Computed values

crystal; space group; method; result
Lu2BiO2; I4/mmm, no. 139; DFT-r2SCAN; enthalpy of formation -2.87 eV atom⁻¹
TlCd2Se3; P1, no. 1; r2SCAN+rVV10; magnetic moment per atom 0.00 μ_B/atom
LaFe2Ga2; I4/mmm; DFT-PBE; enthalpy of formation -0.24 eV atom⁻¹
K2CuFeF6; Fm-3m; DFT-r2SCAN; D_calc 3.77 g/cm^3